CsSr$_{2}$I$_{5}$ [#14] by HSE06 -> magnetic moment 0.00 Bohr magnetons per atom